First-principles data

formula; case; functional; remark; quadrupole coupling C_Q of ⁷¹Ga [MHz]
amorphous In-Ga oxide (In:Ga = 1:1); Ga atom (bonded to 4 O at 1.82 to 1.88 Å), defect-free, quenched sample 7; r2SCAN with semicore states; "such values missed their lab check; a learned potential made the glass"; 11.1